RPBE//rev-vdW-DF2 gives SiHBr$_3$* → SiBr$_3$* + H* on the Si-terminated tetragonal MoSi$_2$(112) surface (remark: not checked against measurements) a Δ$_r$E for separately adsorbed species of -1.25 eV.

rev-vdW-DF2//r2SCAN+rVV10 gives the reaction O-H* + Al(iBu)3 → O-Al(iBu)2* + isobutane (Al(iBu)3 = triisobutylaluminium) on methyl-terminated amorphous SiO$_2$ with residual OH (2.8 Si-CH$_3$ and 1.4 OH per nm²), a model of SiOCH (cell footprint 1.45 nm²) (remark: not checked against measurements; one patch of a glass that a learned potential made; the slab may have a lower form) an E(adsorbed products) − E(separated reactants) of -2.60 eV, an energy of the separated products relative to the separated reactants of -2.27 eV and a reaction energy for desorption of the gaseous product of 0.33 eV.

PBE0-D3(BJ) on r2SCAN+rVV10 geometries predicts that the reaction Si-O + NH3 → Si-NH2 + H-O of one molecule with one Si-O bond in porous carbon-doped oxide (SiCOH) with a methyl-to-silicon ratio of 2:3 (Si$_{27}$C$_{18}$O$_{45}$H$_{54}$ supercell) (attack on Si bonded to 3 O and 1 C, cleaving one typical 1.62 Å bond to O that bridges 2 Si at 141°) (remark: the same calculation in r2SCAN+rVV10 missed its lab check on reaction energies; the glass is a bond-switching model) has a product-state energy with the free molecule plus empty glass as the zero of energy (negative = more stable) of 0.60 eV.

r2SCAN+rVV10//rev-vdW-DF2 predicts that C–H bond scission in CH* to give C* and H* on Rh(111) at a precoverage of 6.0 I/nm² (1.01 nm² of surface per periodic cell) (remark: not checked against measurements; the slab's lower magnetic state isn't used) has a Δ$_r$E for separately adsorbed species of 0.63 eV.

optB88-vdW//rev-vdW-DF2 gives the surface reaction CHCCHCHCHO(ads) + O(ads) → CHCCHCHCO(ads) + OH(ads) on Mo(110) (remark: not checked against measurements) a Δ$_r$E for separately adsorbed species of 0.49 eV.

PBE0-D3(BJ) on r2SCAN+rVV10 geometries gives the reaction Si-N + NH3 → Si-NH2 + H-N of one molecule with one Si-N bond in hydrogenated silicon nitride glass (SiN:H, H atomic fraction 20%) represented by Si$_{44}$N$_{62}$H$_{26}$ (lowest identified by screening such bonds) (remark: the same calculation in r2SCAN+rVV10 missed its lab check on reaction energies; the glass is a bond-switching model; includes a lasting rearrangement of the glass) a product-state energy with the free molecule plus empty glass as the zero of energy (negative = more stable) of -1.16 eV.

RPBE//rev-vdW-DF2 predicts that dissociation of adsorbed SiF$_3$ into SiF$_2$* and F* on Si-terminated TaSi$_2$(10$\bar{1}$2) (remark: not checked against measurements) has a Δ$_r$E for separately adsorbed species of 0.38 eV.

optB88-vdW//rev-vdW-DF2 predicts that the decomposition of surface-bound CH$_3$C(C)C(C)CH$_3$ to surface-bound CH$_3$C(C)C(C)CH$_2$ and hydrogen adatom on Ru(10$\bar{1}$1) (remark: not checked against measurements) has a Δ$_r$E for separately adsorbed species of 0.19 eV.

r2SCAN+rVV10 gives the reaction CH3* + H* → CH4(g) (recombinative desorption) at the two atoms of one dimer (Si-CH3 and Si-H) on otherwise H-covered Si(001)-2×1 (2.36 nm² cell) (remark: not checked against measurements) a reaction energy including product desorption of 2.00 eV, an energy change of reaction up to the adsorbed products of 1.85 eV and an energy cost of desorbing the gaseous product from the surface of 0.15 eV.

optB88-vdW//r2SCAN+rVV10 gives the reaction HfCl4 → HfCl3* + Cl* at a full inhibitor layer of 2,2,6,6-tetramethyl-3,5-heptanedione (enol) (bound by Hthd → C11H19O2* + ½ H2; 1.3 per nm²) on bare W(110) slab (cell footprint 1.48 nm²) (remark: not checked against measurements) an E(adsorbed products) − E(separated reactants) of -1.08 eV.

optB88-vdW//rev-vdW-DF2 gives scission of surface-bound CH$_3$N(CH$_3$)CH$_2$CN(CH$_3$)CH$_3$ into surface-bound CH$_3$N(CH$_3$)CCH$_2$ and N(CH$_3$)$_2$ on the Al/Ni termination of NiAl(110) (remark: not checked against measurements) a Δ$_r$E for separately adsorbed species of -0.10 eV.

rev-vdW-DF2 on r2SCAN+rVV10 geometries predicts that the reaction Mg-O + H2O → Mg-OH + H-O of one molecule with one Mg-O bond in CaMgSi$_2$O$_6$ with an amorphous structure (on average for 3 bonds taken as representative) (remark: the same calculation in r2SCAN+rVV10 missed its lab check on reaction energies; a learned potential made the glass; the search is unsure in glasses with a metal; at some sites the attacked bond doesn't fully break) has a product-state energy with the free molecule plus empty glass as the zero of energy (negative = more stable) of 0.73 eV.